Calculated properties

the (110) tetragonal Ca5Ga surface (space group P4/mmm, No. 123) (10.6-Å-thick slab) was studied in vdW-DF3-opt2, where its DOS within ~0.2 eV of EF equals 1.060 states/eV per atom.